Calculations on a surface Pd atom (bonded to 9 Pd, and to 2 C of the adsorbate; 0.1 Å above the adsorbate-free surface's top heavy atom; one of 2 alike) beside intact adsorbed aniline on uncovered (111) face of palladium (surface coverage 0.95 nm⁻²) with RPBE ΔSCF on r²SCAN+rVV10 geometries (remark: its lab check passed, but had no case like this) yield a BE(Pd 3d5/2) relative to the Fermi edge with single-line experimental calibration of 335.66 eV and a Pd 3d5/2 binding energy shift relative to the substrate peak of 0.57 eV.